{"formula": "reaction HfCpNCl2* + H* → HfCpNCl* + HCl* on Hf/N-terminated HfN(100)", "xc": "r²SCAN+rVV10//rev-vdW-DF2", "remark": "the same calculation in rev-vdW-DF2 missed its lab check; freeing the products takes more than this barrier; only an estimate, as no saddle converged; a reactant or product has no intact minimum", "activation energy relative to the separately adsorbed reactants [eV]": 2.31}
{"formula": "the reaction acac* + O* → CH3C(O)CHC(CH2)O* + OH* on Rh(100)", "case": "acac: acetylacetonate", "xc": "RPBE//rev-vdW-DF2", "activation energy relative to the separately adsorbed reactants [eV]": 0.94}
{"formula": "the reaction NH3* + Cl* → NH2* + HCl* on Si/Ti-terminated Ti5Si3(0001)", "xc": "optB88-vdW//rev-vdW-DF2", "remark": "the same calculation in rev-vdW-DF2 missed its lab check; the program warned about an electronic state", "activation energy relative to the separately adsorbed reactants [eV]": 2.37}
{"formula": "step in which adsorbed AlH3F and adsorbed RuF4 react to give adsorbed RuHF4 and adsorbed AlH2F on Al/Ru-terminated RuAl(110)", "xc": "RPBE//rev-vdW-DF2", "remark": "the path may rise further; only an estimate, as no saddle converged; further bonds break past the saddle", "activation energy relative to the separately adsorbed reactants [eV]": 0.17}
{"formula": "reaction Ru(cymene)(chd)* + O* → Ru(cymene)* + cyclo[CH(O)CH2CH2CHCHCH]* on Ru(10-15) precovered with 5.9 O per nm²", "case": "1.69 nm² cell, chd: 1,3-cyclohexadiene, cymene: p-cymene", "xc": "RPBE//rev-vdW-DF2", "remark": "the layer rearranges into a higher form than its reference, and a lower one may exist; an adsorbate's ring lies on the surface, and has nearly left its metal; an adsorbed state may be short-lived; it may split as it lands; the barrier may be far too high, as the path may not begin at the reactant's lowest pose; the search may have missed a lower arrangement of the layer; a lower path, on which other bonds change too, may exist; an earlier saddle may be higher", "activation energy relative to the separately adsorbed reactants [eV]": 0.84}
{"formula": "the reaction cyclo[CH(O)CH2CH2CHCHCH2CH2CH]* + O* → cyclo[CCH(O)CH2CH2CHCHCH2CH2]* + OH* on Ir(100)", "xc": "rev-vdW-DF2", "remark": "this method missed its lab check", "activation energy relative to the separately adsorbed reactants [eV]": 0.70}
{"formula": "MoCl5* + Si* → MoCl4* + SiCl* over Mo(321) at an Si precoverage of 5.4 per nm²", "case": "1.11 nm² surface supercell", "xc": "r²SCAN+rVV10//rev-vdW-DF2", "remark": "the same calculation in rev-vdW-DF2 missed its lab check on clean surfaces' barriers; an adsorbed state may be short-lived; it may split as it lands; a lower minimum lies just before the saddle; the top lies below the separated reactants or products", "activation energy relative to the separately adsorbed reactants [eV]": -0.11}
{"formula": "reaction Al(CH3CH(CH2)CH3)3Cl* + Co(tmeda)Cl* → Co(CH3CH(CH2)CH3)(tmeda)Cl* + Al(CH3CH(CH2)CH3)2Cl* on Al/Co-terminated CoAl(110)", "case": "tmeda: tetramethylethylenediamine", "xc": "rev-vdW-DF2", "remark": "this method missed its lab check; only an estimate, as no saddle converged", "activation energy relative to the separately adsorbed reactants [eV]": 2.08}